According to r²SCAN, Sr6YCu3 [#164] has a net magnetization of 0.02 μB/atom.
According to r2SCAN+U, Li3Co2(PO4)(P2O7) [C2] (element: Li) has a calculated E_g of the Li-free host of 0.00 eV.
At the r²SCAN level, La2CuCoO6 [#148] shows a maximum local magnetic moment of 0.82 μ_B, a saturation magnetisation μ_0M_s of 0.20 T and an energetic preference for ferromagnetism over the lowest-lying alternative ordering of 48 meV per magnetic atom.
According to HSEsol, Cu2MgSiTe4 [I-42m] has a formation enthalpy of -0.40 eV/atom.
At the r²SCAN level, Ca3Ga2P4 [Pnnm] shows a calculated bandgap of 0.95 eV.
According to r2SCAN+rVV10, LaAuO2(SeO4) [P2/c] has a formation enthalpy of -1.48 eV/atom.
According to r²SCAN, YRu3Si2 [#191] has a formation enthalpy of -0.69 eV/atom.
According to r²SCAN, Gd3CoAl3Ge2 [P-62m] has a volume per atom of 19.6 Å^3/atom.